Crystal & Space group & Theory & Result \\
\hline
ordered MoSe$_{1.5}$Te$_{0.5}$ & Imm2, orthorhombic & PBE+D3(BJ) & lattice constant a 3.333 Å; lattice constant b 26.09 Å; lattice constant c 5.762 Å; density 7.378 g/cm³; mean distance to the nearest neighbour 2.559 Å; shortest distance from Se to its first shell of neighbours 2.522 Å \\
Fe$_3$MoLi$_2$O$_8$ & Cmc2$_1$, orthorhombic & PBE+U & lattice constant a 5.974 Å; lattice constant b 10.35 Å; lattice constant c 9.696 Å \\